Computed values

r²SCAN+rVV10 run on ordered IrTe1.5Se1.5 (R-3), (02-21)-oriented surface finished: surface formation energy = 0.2 J/m²
r²SCAN run on La3LiS7Si (P63), (10-10)-oriented surface finished: surface formation energy = 0.7 J/m²
r²SCAN run on GaMo3Si5 (Fmm2), (001)-oriented surface finished: surface formation energy = 2.2 J/m²
r²SCAN run on CuMgZn (Imma), (112)-oriented surface finished: surface formation energy = 1.4 J/m²
r²SCAN run on Cu3Hf (P63/mmc), (10-10)-oriented surface finished: surface formation energy = 1.6 J/m²
r²SCAN run on As4BeGe2Zn (I-4), (100)-oriented surface finished: surface formation energy = 1.1 J/m²
r²SCAN+rVV10 run on AuCs2H2 (P21/m), (20-1)-oriented surface finished: surface formation energy = 0.2 J/m²
r²SCAN run on TiNbMoN3 (R3), (21-31) surface finished: surface formation energy = 3.1 J/m²